Task: estimate the r2SCAN result for sodium orthotantalate (Na3TaO4) [C2/m, #12].
Answer: mean separation ⟨d⟩ between sodium and its 6 closest neighbors 2.387 Å

Q: What does r2SCAN give for sodium nickel oxide (NaNiO2) [P21/c, #14]?
A: The mean separation ⟨d⟩ between sodium and its 6 closest neighbors is 2.334 Å.

Task: estimate the r2SCAN result for Na2Se3Zr [C2/m, #12].
Answer: mean separation ⟨d⟩ between sodium and its 6 closest neighbors 2.982 Å

Q: What does PBEsol give for LiN9Na2 [C2/m, #12]?
A: The mean separation ⟨d⟩ between sodium and its 6 closest neighbors is 2.480 Å and the mean separation ⟨d⟩ between lithium and its 6 closest neighbors is 2.288 Å.